Calculated properties

[r2SCAN] amorphous oxide with a metal composition of In:Ga:Zn = 2:1:1, Zn atom (neighbours O at 1.91, 2.02, 2.02 and 2.08 Å; nearest metal In at 3.10 Å; 2.41 Å from the defect) at interstitial H (charge +1; as a hydroxyl; nearest metals Zn at 2.4 Å, In at 2.6 Å, Zn at 2.6 Å, Ga at 2.7 Å and In at 2.8 Å) (remark: not checked against measurements; a learned potential made the glass; includes a lasting rearrangement of the glass; without the cell's charged background, about 0.2 eV higher per unit of positive charge; with the core hole its sign may differ): initial-state chemical shift of the Zn 1s binding energy from its mean in the defect-free film = 0.36 eV, Zn 1s binding energy shift in the initial-state approximation, relative to the same atom without the defect = -0.48 eV
[r2SCAN] H_i in a-Ga-Zn-O (Ga:Zn = 1:5), charge +1, hydroxyl O bonded to Zn at 1.92, 2.08 and 2.09 Å, next O at 1.69 Å from H (remark: a learned potential made the glass; this method's wavenumbers just missed their lab check): harmonic wavenumber of the O–H stretching mode = 2979 cm-1, O–H bond distance = 1.003 Å, Q_B(H) = 0.63 e